Simulation summary

Calculations on In4P3As in Cm with SevenNet-0 (machine-learned potential) yield a Voigt–Reuss–Hill shear modulus of 25.85 GPa and a Young's modulus (Voigt–Reuss–Hill average) of 66.90 GPa. With DFT-PBEsol, we obtain for Pb2MnO4 in Fmmm a largest local spin magnetic moment μ_spin of 2.500 Bohr magnetons. Calculations on simple cubic Bi in Pm-3m with DFT-r2SCAN yield a C44 of 7.74 GPa and a VRH Poisson's ratio of 0.325. Experiment gives Bi (rhombohedral) a Poisson's ratio of 0.33 (polycrystal, derived from measured elastic moduli). With DFT-PBEsol, we obtain for MnGa2S4 in I-4 (spins ferromagnetic) a largest local spin magnetic moment μ_spin of 4.044 Bohr magnetons.